DFT results

Formula; Symmetry; Case; Method; Remark; Result; expt.
Ir4Co; #87; -; PBEsol+SOC; -; "average DOS within approximately ±0.4 eV of the Fermi level 1.146 states/eV per atom; largest on-site spin moment 1.254 μ_B; magnitude of the largest atomic orbital magnetic moment 0.058 μ_B"; -
LiBa2AgSb2; P-6m2; -; vdW-DF-cx; without LO-TO splitting; ω_max(Γ) 351 cm⁻¹; -
Fr2NaGaCl5F; #107; [110]–[001] shear strain: +5.4%; DFT (PBEsol); -; "frequency of the lowest Γ-point optical mode (negative values denote imaginary frequencies) 22.38 cm⁻¹; ε_∞ (isotropic average) 3.076; mean long-wavelength refractive index 1.754"; -
BaMg2P2O8; R-3; -; r²SCAN+D4; -; hole effective mass (harmonic mean over directions) 2.168 m_0; -
Sr2Li2CoO2S2; #139; uniaxial strain ∥ [001]: +1.5%, transverse dimensions constant; DFT (r2SCAN); -; total magnetic moment per atom 0.26 μB per atom; -
ordered GaP0.2As0.4Sb0.4; #44; with the lattice vectors of In5PAs2Sb2; PET-OMat-S (machine-learned potential); without LO-TO splitting; ω_max(Γ) 241 cm⁻¹; -
CsLiCdSe2; #119; with the lattice vectors of CsLiCdS2; DFT (r2SCAN); -; "nearest-neighbor distance averaged over all atoms 2.829 Å; average Se-site bond length (4 nearest neighbors) 2.626 Å"; -
HfZr2Al; P4/mmm; -; MS2; doubtful; mean carrier speed at the Fermi energy 2.811 10⁵ m/s; -
CoGa; #198; -; DFT (PBEsol); -; total magnetic moment per atom 0.18 μB per atom; -
Cs2Te; #225; -; hybrid DFT (HSE06); -; "volumetric mass density 3.630 g/cm³; nearest-neighbor distance averaged over all atoms 3.881 Å; a 8.962 Å; average Te-site bond length (8 nearest neighbors) 3.881 Å"; Cs2Te (Pnma): density = 4.3 g/cm³ (pycnometric)
ordered Mg0.5Zn1.5GeO4; #8; -; DFT (r2SCAN); -; "average distance from Mg to its 4 nearest neighbors 2.065 Å; average distance from Zn to its 4 nearest neighbors 2.074 Å"; -
Pd3Se2; #155; -; N12; -; ΔE_f -0.27 eV atom⁻¹; -